Computed values

| crystal | method | remark | hopping rate per path for step descent at 25 °C [s⁻¹] | hopping rate per path for step descent at 100 °C [s⁻¹] | hopping rate per path for step descent at 250 °C [s⁻¹] | hopping rate per path for step descent at 400 °C [s⁻¹] |
|---|---|---|---|---|---|---|
| single Ir adatom at an Ag-substituted A-type step of Ir(111), with every second edge atom replaced by Ag | transition-state theory on r²SCAN+rVV10 | this method missed its lab check on barriers; the adatom is metastable, as it's lower once it enters or rearranges the surface; the added element's arrangement is assumed | 2.9e-13 | 3e-08 | 0.016 | 24 |
| isolated Cu adatom at an W-alloyed close-packed step edge on Cu(100) (W in alternate edge sites) | transition-state theory on PBEsol | the same calculation in r2SCAN+rVV10 missed its lab check on barriers; the added element's arrangement is assumed | 20 | 3600 | 1.4e+06 | 3.7e+07 |